Simulation summary

## Ga2Al5N7 [Imm2]
LDA results
remark: doubtful: it includes the strain energy of another functional's geometry
formation energy from the elements: -1.49 eV per atom

## YNbN2 [Pnma], (010) surface, 4.9 Å film
HSE06 results
E_vac − EF: 3.39 eV

## tetragonal K2NaCdF6 [I4/m]
PBEsol results
lowest zone-center optical phonon frequency (negative if imaginary): -39.71 cm-1

## hexagonal La2O3 [P-3m1], Eu substituting for La, 1 in 18
HSE06 results
theoretical energy separation between the highest filled and lowest empty states: 3.359 eV
net spin magnetisation per cell: 6 μ_B
largest on-site spin moment: 5.965 μ_B

## hexagonal Ta2RuAl3 (10-10) surface [P63/mmc], 4.4 Å film
HSE06 results
remark: doubtful: it includes the strain energy of another functional's geometry
E_surf: 2.11 J/m^2

## tetragonal BaZn2GeSi [I4mm], Sr dopant on a Ba site, 1 in 5
PBEsol results
density of states within about 0.4 eV of the Fermi energy: 0.197 states/eV per atom

## trigonal Ba2Si [P31m], Ga dopant on a Si site (3-fold site), 1 in 9
r2SCAN+D3(BJ) results
substitution energy E_sub: 0.59 eV

## cubic Sr6N2BiSb [Fm-3m]
LDA results
bulk modulus K: 55 GPa